Calculated properties

Q: What does rev-vdW-DF2 give for the reaction Si2H6* → SiH3SiH2* + H* on Rh(111) precovered with 9.9 Si per nm² (1.01 nm² cell)?
A: The stretched Si-H bond length in the TS geometry (bond breaking) is 1.66 angstrom, the abs(ν_imag) at the TS, rigid slab is 217 1/cm, the net Bader charge of the adsorbate at the transition state is -0.13 e and the ZPE(TS) − ZPE(reactant state) is -0.08 eV.